CrV$_{6}$Ge [Pm$\bar{3}$], neutral vanadium on the Cr site, cell size N$_{atoms}$ = 32
functional: r²SCAN
density of states within about 0.4 eV of the Fermi level: 0.904 states/eV per atom

Zn$_{5}$HgS$_{4}$Se$_{2}$ [P1], neutral S-site vacancy (VS) (site 4 of 4), relative to the pure elements, supercell of 24 atoms
functional: LDA
remark: doubtful: it includes the strain energy of another functional's geometry
formation energy: 2.64 eV

Ru$_{3}$As$_{2}$ [P$\bar{3}$m1]
functional: LDA
density of states within about 0.4 eV of the Fermi level: 0.720 states/eV per atom

Y3Au2Zn [P4/mmm]
functional: PBEsol
volume: 22.2 Å³/atom

Sn$_{4}$CuTi [P4/mcc]
functional: r²SCAN
density of states within about 0.4 eV of the Fermi level: 0.601 states/eV per atom
shear modulus (Hill average): 26.61 GPa
Young's modulus (Hill average): 71.88 GPa
elastic constant C11: 134.3 GPa
elastic constant C12: 57.24 GPa
elastic constant C13: 51.71 GPa

AlSb(100) slab [P4$_{2}$/mnm], t$_{film}$ = 15.0 Å
functional: HISS+SOC
remark: doubtful: it includes the strain energy of another functional's geometry
surface energy: 0.57 J/m2

TiWMoAl$_9$ [Fmm2, no. 42], Si incorporated on the Al sublattice (Si$_{\mathrm{Al}}$) (next to 8 Al, 1 Mo, 1 Ti and 2 W), 1 of 27 replaced
functional: r2SCAN+SOC
substitution energy: 0.70 eV

Nb$_{2}$TaSc$_{3}$C$_{6}$ [C2/m]
functional: vdW-DF2
remark: doubtful: it includes the strain energy of another functional's geometry
formation energy: -0.75 eV/atom

Ni7Ge4 [P-6m2], neutral Ge vacancy (10-fold site), 33-atom cell
functional: PBEsol
density of states within about 0.4 eV of the Fermi level: 0.642 states/eV per atom

Co$_{8}$WTa$_{3}$ [P3m1], Nb at the Ta position (NbTa) (next to 12 Co, 1 Ta and 3 W), on 1 of 9 sublattice sites
functional: r²SCAN
substitution energy: 0.21 eV

WMo3S2Se6 [Pm], neutral S vacancy (next to 1 Mo and 2 W), 24-atom cell, from the pure elements
functional: rVV10
formation energy: 3.53 eV

MoWTaP$_{3}$ [P$\bar{6}$m2], Nb at the Ta position (NbTa) (site 1 of 2), on 1 of 6 sublattice sites
functional: PET-OMat-S (machine-learned potential)
substitution energy: -0.23 eV